DFT results

r²SCAN run on Ti₂VPd [Ama2] finished: heat of formation = -0.30 eV per atom
HSE run on CsNaPaCl6 [P-31c] finished: calculated band gap = 3.48 eV
r²SCAN run on Cs₂Sr(CO₃)₂ [R3̄m] finished: density of states effective mass for electrons = 1.5 m0, CB effective density of states at 300 K = 4.4e+19 cm⁻³, energy offset of the second conduction band from the first = 0.25 eV, effective mass of holes = 4.5 m0, valence-band density-of-states effective mass = 5.4 m0, valence band effective density of states Nv at 300 K = 3.1e+20 cm⁻³
r²SCAN run on YCu₈In₃ [R3m] finished: average partial charge on yttrium by Bader partitioning = 1.64 e, average partial charge on copper by Bader partitioning = -0.29 e, average partial charge on indium by Bader partitioning = 0.22 e
r2SCAN+U run on CrRuO₄ [Cmmm] finished: imaginary part of the dielectric constant due to interband transitions at 3 eV = 3.7, imaginary part of the dielectric constant due to interband transitions at 5 eV = 4.4
r²SCAN run on Sc₄Mg [I4/m] finished: scandium electric field gradient (Vzz) = -0.89 ×10²¹ V/m², (Vxx − Vyy)/Vzz at the Sc site = 0.04, Sc quadrupolar coupling constant CQ (absolute value) = 4.73 MHz, maximum scandium nuclear quadrupole resonance (NQR) frequency = 1.01 MHz, magnesium electric field gradient (Vzz) = 0.08 ×10²¹ V/m², (Vxx − Vyy)/Vzz at the Mg site = 0.00
r²SCAN run on Mg₂IrH₅ [I4mm] finished: E_hull = 0.0 meV/atom, cohesive energy Ec = 3.20 eV per atom, mass density = 5.63 g cm⁻³, formation energy per atom including spin-orbit coupling = -0.424 eV per atom
r²SCAN run on Ba₂MgAu₆Al [R3̄m] finished: barium electric field gradient (Vzz) = -3.53 ×10²¹ V/m², (Vxx − Vyy)/Vzz at the Ba site = 0.00, Ba quadrupolar coupling constant CQ (absolute value) = 20.2 MHz, maximum barium nuclear quadrupole resonance (NQR) frequency = 10.1 MHz, magnesium electric field gradient (Vzz) = -2.73 ×10²¹ V/m², (Vxx − Vyy)/Vzz at the Mg site = 0.00
r²SCAN run on CsIn(HPO₄)₂ [P1̄] finished: ∂Eg/∂p = 116 meV/GPa, calculated band gap volume deformation potential = -5.80 eV, calculated slope of the minimum direct gap vs. ln(V/V0) = -5.82 eV, bulk modulus under hydrostatic loading = 50.2 GPa
r²SCAN run on Zr₄CoAu [P4/mcc] finished: bulk modulus B0 = 123 GPa
r²SCAN run on La₂NpPuN₆ [P2₁/c] finished: Pu–N nearest-neighbor distance = 1.93 Å, Np–N nearest-neighbor distance = 2.05 Å, La–N nearest-neighbor distance = 2.46 Å
r²SCAN run on BaCuZn [P6̄m2] finished: barium 5d density of states at the Fermi energy per eV per barium atom = 0.95, copper 3d density of states at the Fermi energy per eV per copper atom = 0.061, zinc 3d density of states at the Fermi energy per eV per zinc atom = 0.005